TaVSe₅ [Pm], at 9 GPa by r2SCAN → DOS near EF (about ±0.2 eV) 0.619 states/eV per atom
CsCl-type SbIn [Pm-3m] by LDA (VWN) → DOS near EF (about ±0.2 eV) 0.596 states/eV per atom, Fermi-surface average of vF 11.36 10⁵ m/s, orientationally averaged unscreened plasma frequency 9.193 eV, ρ0λ averaged over transport directions 7.233 10⁻¹⁶ Ω m²
zinc silicon arsenide [R3m] by PBE → DOS near EF (about ±0.2 eV) 0.156 states/eV per atom, Fermi-surface average of vF 4.003 10⁵ m/s
Zr2TiMoSi8 [P2], +2% uniaxial strain along [100] by PBE → DOS near EF (about ±0.4 eV) 0.342 states/eV per atom, total energy per atom referenced to zero strain 3.890 meV per atom, applied uniaxial stress (σ > 0 for tension) 4.152 GPa
AgCu₃Al [R3m] by PET-OMat-S (machine-learned potential) → ΔEf 0.01 eV atom⁻¹
rubidium hexafluoroarsenate [R-3], on the lattice of KAsF6 by GW (G0W0@PBE) → theoretical E_gap 9.81 eV
Ni₂CuZn₃ [P4/mmm], +2% biaxial strain in the (110) plane by r2SCAN → theoretical E_gap 0.00 eV
hcp lead [P6₃/mmc] by MEAM (force field) → energy relative to fcc 2.83 meV per atom